Computed values

amorphous InGaZnO4 of low density (5.24 g/cm³), O atom (bonded to 2 Ga and 1 Zn; 2.62 Å from the defect) at an O vacancy holding one H (charge -1; as H on metal; the missing O was bonded to 1 Ga and 2 Zn; nearest metals Zn at 1.6 Å, Ga at 1.7 Å, Zn at 2.1 Å, Zn at 2.8 Å and Zn at 3.7 Å) by DFT (r2SCAN) (remark: not checked against measurements; a learned potential made the glass; it may ionize in a larger cell; metals trap two of the electrons, and in HSE06 such forms are almost never as stable as charge +1; without the cell's charged background, about 0.2 eV higher per unit of positive charge; with the core hole its sign may differ) → initial-state chemical shift of the O 1s binding energy from its mean in the defect-free film -0.16 eV, O 1s BE shift (initial state only, same atom, defective minus pristine) -0.49 eV